Computed values

1. interstitial H near the interface of SiO2 on relaxed Si0.25Ge0.75(001), 1.0 Å past interface 2 into the amorphous SiO2, for q = +1 bound to 1 Ge + 1 Si, for q = -1 bound to 1 Si: HSE06 hybrid DFT (remark: one site in one model; its depth differs with its charge; this method missed its lab check) (+1/-1) charge transition level above the VBM of Si0.25Ge0.75 0.49 eV, Ec − E(+1/-1), Si0.25Ge0.75 0.34 eV, +1/-1 CTL referenced to the VBM of amorphous SiO2 4.88 eV, EC − Et (+1/-1, a-SiO2) 2.59 eV